Task: estimate the DFT-r2SCAN result for La2ScPd4Al3 (space group P-4m2).
Answer: volume 20 Å³ per atom

Q: What does DFT-r2SCAN give for LiInZrS4 (space group Imma)?
A: The field gradient Vzz (Li) is 0.015 ×10²¹ V/m², the field gradient's asymmetry (Li) is 0.61, the quadrupole coupling size (Li) is 0.015 MHz, the highest NQR line (Li) is 0.008 MHz, the field gradient Vzz (In) is 8.73 ×10²¹ V/m² and the field gradient's asymmetry (In) is 0.26.

Q: What does r²SCAN+rVV10 give for C19H16O3 (space group P-1)?
A: The energy above hull is 189 meV/atom, the cohesive energy is 5.21 eV/atom and the density is 1.43 g/cm³.

Q: What does r²SCAN+U+rVV10 give for C5H6MnN2O6 (space group P21/c)?
A: The electrons per atom (filled shells, N 2p) is 3.2, the band centre from the valence band top (filled shells, N 2p) is -5.73 eV, the electrons per atom (filled shells, H 1s) is 0.4 and the band centre from the valence band top (filled shells, H 1s) is -7.80 eV.